Sr-substituted m-phase HfO$_{2}$ (P21/c) with a Sr cation fraction of 3.12% and a compensating O-vacancy fraction of 1.56%, film constrained in plane to the (001) net of the polar phase, biaxially strained by +1%, own lowest-energy orientation, alloy modeled by one Hf$_{31}$SrO$_{63}$ SQS by r2SCAN+rVV10 (remark: not checked against measurements) => energy relative to the polar Pca21 film -29.7 meV per formula unit